Calculated properties

| Crystal | Symmetry | Functional | Result |
|---|---|---|---|
| Ta4FePt | P4/mcc, no. 124 | r²SCAN | atomic volume 16.6 Å^3/atom |
| NaLiTlBr3 | P21/m | r2SCAN+rVV10 | effective electron mass in the b direction 0.44 m_e; electron m* at 2° relative to [101] 0.50 m_e; electron m* at 7° relative to [10−1] 2.1 m_e |